When Ca on Hf's site next to interstitial Li in monoclinic HfO2 [P21/c] (charge 0, spin 1/2, about C1 symmetry, nucleus: Hf with 7 O at 2.04 to 2.24 Å, 3.43 Å from the atom with the most spin) is calculated with PBEsol on HSE06 geometries (remark: this charge is never the stable one), the integrated spin magnetization in the atom's Voronoi volume is -0.003 electrons. We ran transition-state theory on r²SCAN+rVV10 on the etch step (*O)3Si(SH) + HF(g) + H2O(g) → (*O)3SiF + H2O(g) + H2S(g) (HF replacing SH, with H2O as the proton's relay) on single-silanol-terminated (101) surface of α-cristobalite SiO2 with a hydroxyl density of 4.9 nm⁻² (simulation box with 1.63 nm² in-plane area) (remark: this method missed its lab check on barriers) and found that its log₁₀[k(25 °C)/s⁻¹] for reaction from the adsorbed complex is -7.9, its log₁₀[k(250 °C)/s⁻¹] for reaction from the adsorbed complex is 0.5 and its log₁₀[k(600 °C)/s⁻¹] for reaction from the adsorbed complex is 5.0.